[r2SCAN meta-GGA] Pb2InGeS5 (Cmc21): states at Fermi level with spin-orbit coupling = 0.17 per eV per atom
[r2SCAN meta-GGA] HfMnGe (P4/nmm): log moment slope with log volume = 2.46, hydrostatic bulk modulus = 74.8 GPa